Calculated properties

Crystal & Symmetry & Functional & Average electron effective mass [m₀] \\
\hline
CaSrZr2O6 & Amm2 & GGA-PBEsol & 0.88 \\